First-principles data

Task: estimate the GW (G0W0@r²SCAN) result for orthorhombic AlSi$_4$C$_4$N in Pmn2$_1$, orthorhombic.
Answer: calculated energy gap 2.7 eV

Q: What does HSE06 give for NiTa2O6 in P42/mnm?
A: The magnetic moment is 0.0 μ_B/atom.

Task: estimate the r²SCAN+rVV10 result for monoclinic AsSeCl in P2$_1$/c, monoclinic.
Answer: bulk modulus 12 GPa

Task: estimate the r2SCAN result for AgFeO2 in Pna21.
Answer: magnetic moment 0.0 μ_B/atom

Task: estimate the r2SCAN result for the (10$\bar{1}$3) face of hexagonal W$_3$TaN$_6$ in P6$_3$/mcm, hexagonal.
Answer: specific surface energy 2.2 J m-2

Q: What does r2SCAN give for tetragonal Ga$_4$Pt$_3$Cs in P4/mmm, tetragonal?
A: The bulk modulus is 36 GPa.

Q: What does r2SCAN give for GePBr in Pnnm?
A: The ρ is 3.72 g/cm3 and the energy of cohesion is 3.15 eV per atom.

Q: What does r2SCAN give for cubic Zr$_2$Sc$_6$N$_7$ in Fm$\bar{3}$m, cubic?
A: The atomic volume is 12 Å³ per atom.

Q: What does r²SCAN+rVV10 give for cubic BaTe in Pm$\bar{3}$m, cubic?
A: The formation energy per atom is -2.0 eV per atom.
As measured, BaTe (Fm-3m) has a formation enthalpy of -269.6 kJ/mol.

Q: What does r²SCAN+U give for fresnoite-type V$_3$Rb$_2$O$_8$?
A: The ρ is 3.31 g/cm3 and the energy relative to competing phases is 10 meV per atom.

Q: What does r2SCAN give for orthorhombic CoY$_3$ in Pnma, orthorhombic?
A: The magnetic moment is 0.0 μ_B/atom.

Q: What does r2SCAN give for tetragonal WYSi in P4/nmm, tetragonal?
A: The ρ is 8.58 g/cm3, the energy relative to competing phases is 112 meV per atom, the energy of cohesion is 6.07 eV per atom and the electronic DOS g(E$_F$) is 0.46 per eV per atom.

Task: estimate the r²SCAN+rVV10 result for triclinic Sn$_2$ClF$_5$ in P1, triclinic.
Answer: atomic volume 17 Å³ per atom

Task: estimate the PBEsol result for the (111) face of monoclinic Mo$_2$Na$_2$O$_7$ in C2/m, monoclinic.
Answer: specific surface energy 0.3 J m-2

Q: What does r2SCAN give for the (1$\bar{1}$0) face of orthorhombic Cr$_3$O$_5$ in Cmcm, orthorhombic?
A: The r²SCAN adsorption energy E$_{ads}$ of molecularly adsorbed H$_2$O is -1.09 eV.

Task: estimate the r2SCAN result for trigonal Sn$_2$TaZr$_2$C$_2$ in P$\bar{3}$m1, trigonal.
Answer: atomic volume 17 Å³ per atom

Task: estimate the r2SCAN result for cubic Ni$_5$Nb in F$\bar{4}$3m, cubic.
Answer: degree of current spin polarization (negative when minority-spin dominated) -37 %, minimum directional plasma frequency 3.12 eV, largest principal plasma frequency 3.12 eV, product of bulk resistivity and electron mean free path 14.8 10⁻¹⁶ Ω m², ρ × λ (best axis) 14.8 10⁻¹⁶ Ω m² and worst-axis ρλ product 14.8 10⁻¹⁶ Ω m²

Task: estimate the r²SCAN+rVV10 result for trigonal GeSe$_2$O$_8$ in P$\bar{3}$, trigonal.
Answer: bulk modulus 44 GPa

Task: estimate the r2SCAN result for the (001) surface of BaLaLuRuSiO3 in P4/nmm.
Answer: specific surface energy 0.7 J m-2

Task: estimate the r²SCAN+U result for orthorhombic Fe$_2$SiO$_4$ in Pnma, orthorhombic.
Answer: bulk modulus 138 GPa
In experiments on it, the bulk modulus is 137.33 GPa (fayalite, 298 K, isothermal).

Task: estimate the r²SCAN+U+rVV10 result for rhombohedral HfCrMnO$_7$ in R$\bar{3}$, rhombohedral (remark: the magnetic order is undecided).
Answer: magnetic moment 0.3 μ_B/atom

Q: What does HSEsol give for tetragonal In$_{23}$CdBeAg$_7$As$_{16}$Se$_{16}$ in P$\bar{4}$2m, tetragonal?
A: The calculated energy gap is 0.5 eV.

Q: What does r2SCAN give for cubic Fe$_3$Si in Pm$\bar{3}$n, cubic?
A: The weighted surface energy of the Wulff shape is 2.12 J m-2, the degree of flatness of the equilibrium particle shape is 1, the particle elongation (Gibbs–Wulff construction) is 1, the degree of sphericity of the equilibrium crystal habit is 0.97 and the formation energy at a particle size of 5 nm is -0.028 eV per atom.

Task: estimate the r²SCAN+rVV10 result for orthorhombic InNaGe$_2$ in C222$_1$, orthorhombic.
Answer: magnetic moment 0.0 μ_B/atom